| formula | functional | net change in energy since the start [eV] |
|---|---|---|
| Si: the Si(001) surface with 1 B, 1 Cl and 2 Si added, structure 61b71c | PBEsol | 0.37 |